Computed values

Within DFT-PBEsol, WTi3Si2Ge2 (Pmmm) is found to have an elastic Debye temperature θ_D of 392.1 K.
Al1 Ga1 In1 P3 (Pmm2, #25) was studied in GFN1-xTB (tight binding), where its elastic Debye temperature θ_D equals 351.7 K.
Sn4O2F2IBr (Cmm2) was studied in SevenNet-l3i5+D3(BJ) (machine-learned potential), where its elastic Debye temperature θ_D equals 190.4 K.
Ga2Al2PSb3 (Pmm2) was studied in PET-MAD-S 1.6 (machine-learned potential), where its elastic Debye temperature θ_D equals 293.8 K.
Mg6 S1 Se2 Te3 (Pm, #6) was studied in MACE-MPA-0 (machine-learned potential), where its elastic Debye temperature θ_D equals 234.3 K.
Ag1 Ga1 Sn2 (P4/mmm, #123) was studied in optPBE-vdW, where its elastic Debye temperature θ_D equals 139.3 K.
Cu1 Na2 O2 Rb1 (Pnnm, #58) was studied in DFT-PBEsol, where its elastic Debye temperature θ_D equals 280.3 K.
Within PBEsol+D3(BJ), Bi1 Mg4 Sb3 Sr2 (Amm2, #38) is found to have an elastic Debye temperature θ_D of 177.6 K.
Within PET-OMAD-S (machine-learned potential), S1 Se1 Sn1 Zn1 (P2/m, #10) is found to have an elastic Debye temperature θ_D of 232.0 K.
Within DFT-PBEsol, Ge2 O8 Ti1 Zr1 (Cmm2, #35) is found to have an elastic Debye temperature θ_D of 684.9 K.
Within MACE-MPA-0 (machine-learned potential), Ca2 Ge1 O6 Si1 (Fm-3m, #225) is found to have an elastic Debye temperature θ_D of 835.5 K.
Within DFT-PBEsol, Pd1 Sb2 Zn1 (P-3m1, #164) is found to have an elastic Debye temperature θ_D of 228.9 K.
Within DFT-PBEsol, In1 Pd2 Pt1 (P4/mmm, #123) is found to have an elastic Debye temperature θ_D of 275.0 K.
Cu1 In1 Pd2 (P4/mmm, #123) was studied in DFT-r2SCAN, where its elastic Debye temperature θ_D equals 316.9 K.
LuSbO4 (P2/c) was studied in DFT-HSE06, where its elastic Debye temperature θ_D equals 436.1 K.
Within DFT-PBEsol, K2 Pd1 S2 (Cmc2_1, #36) is found to have an elastic Debye temperature θ_D of 237.2 K.
Cd2 Se1 Te2 Zn1 (I-4m2, #119) was studied in DFT (LDA), where its elastic Debye temperature θ_D equals 193.3 K.
Pb1 S2 Se2 Sn3 (Cmmm, #65) was studied in DFT-PBEsol, where its elastic Debye temperature θ_D equals 252.0 K.
Within DFT-PBEsol, B1 Mg2 N3 Zn1 (P6_3/mmc, #194) is found to have an elastic Debye temperature θ_D of 506.6 K.
Al1 B1 (R-3m, #166) was studied in DFT-PBEsol, where its elastic Debye temperature θ_D equals 847.3 K.
Within PET-OMat-S+D3(BJ) (machine-learned potential), N2 Th1 Zn1 (Pmmn, #59) is found to have an elastic Debye temperature θ_D of 301.9 K.
Within DFT-r2SCAN, As1 Sb2 Sc4 Te1 (Cmmm, #65) is found to have an elastic Debye temperature θ_D of 337.1 K.
Within DFT-PBEsol, Hf1 Sc1 Y1 (I4mm, #107) is found to have an elastic Debye temperature θ_D of 234.2 K.
Within DFT-PBEsol, Ca2 Cl6 Cs1 In1 (R3, #146) is found to have an elastic Debye temperature θ_D of 197.7 K.